Calculated properties

Within r2SCAN, Cu8ScGa7O16 (C2/m) is found to have a ΔEf of -1.6 eV atom⁻¹.